Calculated properties

MoPt (Pmma), +1% uniaxial strain along [001] / OFR2 / calculated energy band gap: 0.00 eV
Ge3HfO8 (Cmmm, orthorhombic) / DD-RSH-CAM / calculated energy band gap: 5.35 eV
CdCu3O4 (R3m, rhombohedral) / r2SCAN meta-GGA / calculated energy band gap: 0.00 eV
Cd4Zn2Se5Te (P3m1), at 1 GPa / HSE06 hybrid DFT / calculated energy band gap: 0.78 eV
Ca2AgAuO4 (C2/m, monoclinic) / r2SCAN meta-GGA / calculated energy band gap: 1.30 eV
Sr2MoO5 (C2, monoclinic), at 6 GPa / DFT (PBEsol) / calculated energy band gap: 2.94 eV
SnSTe (P-6m2, hexagonal) / HSE06 hybrid DFT / calculated energy band gap: 0.00 eV
CdZn2S3 (P63mc) / DD-PBE0 / calculated energy band gap: 2.84 eV
Cd3Mg2Se2Te3 (R3m) / HSE06 hybrid DFT / calculated energy band gap: 1.37 eV
LiAgPb2I6 (R3), at 2 GPa / DSH / calculated energy band gap: 3.49 eV
Ti3Si (Pm-3m, cubic) / r2SCAN meta-GGA / calculated energy band gap: 0.00 eV
TeAsCl (P3m1, trigonal) / BEEF-vdW / calculated energy band gap: 1.25 eV